Simulation summary

TaCuAl (Amm2), at 6 GPa by BLYP → electronic DOS in a window of about ±0.4 eV centered on the Fermi energy 0.558 states/eV per atom
Li<sub>2</sub>N<sub>4</sub>SbTa (#12) by MACE-MPA-0 (machine-learned potential) → Hill-averaged shear modulus G<sub>H</sub> 72.72 GPa, VRH-averaged elastic modulus E 178.8 GPa, ν<sub>VRH</sub> 0.229, longitudinal acoustic velocity (polycrystalline average) 5.491 km s⁻¹, aggregate shear-wave velocity V<sub>S</sub> 3.255 km s⁻¹, Debye temperature Θ<sub>D</sub> from the average sound velocity 478.7 K